DFT (r2SCAN) gives an O atom (bonded to 2 In and 1 Zn; 1.68 Å from the defect) at interstitial H (charge +1; as a hydroxyl; nearest metals Ga at 2.5 Å, Zn at 2.5 Å, Zn at 2.9 Å, In at 3.1 Å and In at 3.4 Å) in amorphous InGaZnO4 of low density (5.24 g/cm³) (remark: such values missed their lab check; a learned potential made the glass) a C_Q(¹⁷O) of 1.63 MHz and a η_Q of 0.64.